Cr₂CGe MAX phase by DFT (PBEsol) -> mean density of states in a window of roughly ±0.2 eV centred on E_F 0.943 states/eV per atom
Al₂Ti₄CN [P3̄m1, no. 164] by MS2 -> mean density of states in a window of roughly ±0.2 eV centred on E_F 0.412 states/eV per atom
SiGe [I-4m2] by GFN1-xTB (tight binding) -> mean density of states in a window of roughly ±0.2 eV centred on E_F 0.445 states/eV per atom, average band velocity magnitude at E_F 10.12 10⁵ m/s
AlInNSb [Pmm2, no. 25], in the GaAlNSb lattice by DFT (PBEsol) -> mean density of states in a window of roughly ±0.2 eV centred on E_F 0.284 states/eV per atom
PdNi [P6̄m2, no. 187] by DFT (r2SCAN) -> mean density of states in a window of roughly ±0.2 eV centred on E_F 1.362 states/eV per atom, near-E_F spin polarization -80.73 %, max. atomic spin moment m_s 0.939 μB
MoV₂NbO₆ [R3, no. 146] by optB86b-vdW (remark: doubtful) -> mean density of states in a window of roughly ±0.2 eV centred on E_F 0.574 states/eV per atom, near-E_F spin polarization -18.55 %, max. atomic spin moment m_s 1.295 μB
RhHfGe [P6̄2m, no. 189], ε_[0001] = -1%, uniaxial by DFT (PBE) -> mean density of states in a window of roughly ±0.2 eV centred on E_F 0.716 states/eV per atom, E_strain 0.576 meV/atom, tension-positive uniaxial stress -1.242 GPa
VTiGeSi₃ [C2, no. 5] by SCAN -> mean density of states in a window of roughly ±0.2 eV centred on E_F 0.333 states/eV per atom